DFT results

When As substituting for In in chalcopyrite AgInSe2 [I-42d] (1 in 8) is calculated with DFT-PBEsol, the substitution energy is 1.89 eV.